First-principles data

According to HSE06 on r2SCAN geometries, an O atom (bonded to 2 In and 2 Zn at 1.97 to 2.16 Å) in amorphous InGaZnO4 (cooled at 270 K/ps) (defect-free, quenched sample 4) (remark: such values missed their lab check; a learned potential made the glass) has a C_Q (e²qQ/h) of ¹⁷O of -1.92 MHz.